First-principles data

PBE gives B-site O (O_B) (site 1 of 2) in β-MoB2 in No. 166 (1 in every 16 substituted) a density of states within about 0.4 eV of the Fermi level of 0.322 states/eV per atom. PBEsol gives the neutral O interstitial (O_i) in Na6SbBi in No. 187 (24-atom supercell) a largest shift of a host atom of 1.190 Å.